At the MACE-MPA-0 (machine-learned potential) level, Zr<sub>4</sub>NiCu in I422 shows a V/N of 19.0 A^3/atom.
At the DFT-PBEsol level, MnCu<sub>4</sub>In in F-43m (+1% uniaxial strain along [110]) shows a V/N of 13.5 A^3/atom.
According to DFT-r2SCAN, Ga<sub>2</sub>AlP<sub>2</sub>As in I-4m2 (-2.25% biaxial strain in the (001) plane) has a V/N of 20.6 A^3/atom.
According to DFT-r2SCAN, Sn<sub>3</sub>Sb<sub>2</sub> in P-3m1 has a V/N of 30.7 A^3/atom.